First-principles data

When NbTi₂Ge₂ (#127) is calculated with r2SCAN, the electrons per atom (filled shells, Ge 4p) is 3.0 and the band centre from the Fermi level (filled shells, Ge 4p) is -3.42 eV. We ran r2SCAN+rVV10 on C₁₇H₁₅NO₃ (#2) and found that its electrons per atom (filled shells, C 2p) is 2.8, its band centre from the valence band top (filled shells, C 2p) is -4.99 eV, its electrons per atom (filled shells, H 1s) is 0.7, its band centre from the valence band top (filled shells, H 1s) is -5.91 eV, its electrons per atom (filled shells, O 2p) is 4.6 and its band centre from the valence band top (filled shells, O 2p) is -3.70 eV.